Computed values

crystal; space group; system; method; remark; result
stannite ZnCu2GeS4; -; -; PET-OMat-S (machine-learned potential); -; volume per atom 19 Å3/atom
TaFeNi2O6; R3; -; DD-RSH-CAM; -; largest atomic spin magnetic moment 4.309 μB
HfLi2K2S4; C2/m; under +1.12% shear between [010] and [001]; HSE06; -; "⟨d_NN⟩ 2.565 Å; shortest S–neighbor distance in the first coordination shell 2.337 Å; maximum first-shell bond length around sulfur 2.607 Å"
D022 Al3Nb; -; -; PBEsol; -; volume per atom 16 Å3/atom
InB2NSb2; P3m1; -; r²SCAN; -; E_form 0.1 eV/atom
InAl5NP3As2; Pm; -; GFN1-xTB (tight binding); -; "G_VRH 25.52 GPa; isotropic Young's modulus in the Voigt–Reuss–Hill (VRH) scheme 67.93 GPa; Hill-averaged Poisson ratio 0.331; Vickers hardness predicted by an empirical model 3.853 GPa; longitudinal wave speed c_L in a polycrystal 5.450 km s⁻¹; polycrystalline transverse sound velocity 2.738 km s⁻¹"
HgLi2GeTe2S2; C2; -; PBEsol; -; ⟨d⟩ from the Li site to its 4 NNs 2.605 Å
GaAlPt2Rh; Cmmm; (100) biaxial strain, ε = +2.4%; SG4; -; density of electronic states g(E) within roughly 0.2 eV on either side of the Fermi level 0.300 states/eV per atom
Si6C5Sn; P3m1; -; vdW-DF-C09; doubtful: it includes the strain energy of another functional's geometry; E_form 0.4 eV/atom
BaNbP2O8; P-3m1; +2.25% shear strain between [0001] and [1-100]; r²SCAN; -; "⟨d_NN⟩ 1.677 Å; shortest Ba–neighbor distance in the first coordination shell 2.887 Å; maximum first-shell bond length around barium 3.087 Å"
Sr2GeO4; Fddd; uniaxial strain ∥ [100]: +0.8%; LDA; -; calculated smallest direct gap 3.483 eV
BaRh2Sb2; I4/mmm; -; PET-MAD-S 1.6 (machine-learned potential); -; E_form -0.8 eV/atom
Rb3SbF6; R3; -; PBEsol+D3(BJ); doubtful: it includes the strain energy of another functional's geometry; E_form -2.7 eV/atom
W3Co3Pt2; Pmm2; -; EAM (force field); -; volume per atom 15 Å3/atom
C16H10ZnN4O2; P-1; -; LAK; doubtful; conduction-band effective mass 5.84 m_e
CoRh; R-3m; -; r²SCAN; doubtful: it includes the strain energy of another functional's geometry; E_form 0.0 eV/atom
AlGa4P2As3; Imm2; (010) biaxial strain, ε = +1.2%; PBEsol; -; "direction-averaged hole mass m_h (harmonic mean) 0.153 m_e; median energy of optical transitions 4.076 eV; strain-induced change in total energy 2.979 meV/atom; avg. in-plane stress (+ = tension) 1.915 GPa"
SrTiPb2O6; F-43m; -; SevenNet-0 (machine-learned potential); -; E_form -2.0 eV/atom
cubic K2TeBr6; -; uniaxial strain ∥ [001]: -3%; r²SCAN; -; conduction-band effective mass 0.39 m_e
Pb2IrCa; Cmcm; (001) biaxial strain, ε = +2%; r²SCAN; -; "maximum first-shell bond length around iridium 3.359 Å; strain component in the direction normal to (001) -2.652 %"
Hf3Si3N8; C2; -; PBEsol; -; E_form -1.3 eV/atom
Fe4USi4; I4/m; -; HSE06; not the ground state; "density of electronic states g(E) within roughly 0.2 eV on either side of the Fermi level 0.231 states/eV per atom; near-E_F spin polarization -16.77 %; largest atomic spin magnetic moment 1.997 μB"
Ba3SeO6; R-3; -; PBEsol; -; bulk elastic modulus 106 GPa
Hg2ZnSSe2; P3m1; pressurized to 3 GPa; HSE12s; -; calculated bandgap energy 0.0 eV
Ge9C; I-4; -; AM05; -; volume per atom 20 Å3/atom
IrAsTe; Pca21; uniaxial strain ∥ [010]: -0.75%; r²SCAN; -; "direction-averaged hole mass m_h (harmonic mean) 0.342 m_e; median energy of optical transitions 3.745 eV; strain-induced change in total energy 1.063 meV/atom; σ_uniaxial (tensile > 0) -2.256 GPa"
CuBaO2; Cmmm; uniaxial strain ∥ [010]: +1.6%; r²SCAN; -; "maximum first-shell bond length around barium 2.887 Å; average lateral strain -0.372 %"
Mn2Ni9Sb; P4/mmm; -; r²SCAN; -; calculated bandgap energy 0.0 eV
PdCo2Fe5; R3m; -; EAM (force field); without LO-TO splitting; highest phonon wavenumber at q = 0 (without LO–TO splitting) 278 cm⁻¹
SnHfSi2O8; I-4m2; -; PBEsol; -; E_form -2.8 eV/atom
Al5Ni2Co2W; R3m; -; PET-OMat-S (machine-learned potential); -; E_form -0.4 eV/atom
SbNiF6; R-3; -; HSE12s; -; magnetic moment 0.1 μB/atom